Simulation summary

According to DFT-HSE06, In(Hf)–N(O) in monoclinic HfO2 in P2_1/c (charge +1, spin 1/2, on the O site with 3 Hf at a mean 2.08 Å, about C1 symmetry, nucleus: Hf with 7 O at 2.05 to 2.27 Å, 3.08 Å from the atom with the most spin) has a net spin on the atom (in its Voronoi cell) of 0.005 electrons, a net p spin on the atom (in its PAW sphere) of 0.001 electrons and a net d spin on the atom (in its PAW sphere) of 0.004 electrons. At the r²SCAN on HSE06 geometries level, P(C)–P(Si) in 4H-SiC in P6_3mc (4H polytype, charge +1, spin 1/2, on the hexagonal site of C and the quasi-cubic site of Si, about Cs symmetry, nucleus: C with 4 Si at 1.88 to 1.89 Å, 4.49 Å from the atom with the most spin, mean of 2 alike) (remark: this charge is never the stable one) shows a net spin on the atom (in its Voronoi cell) of 0.010 electrons.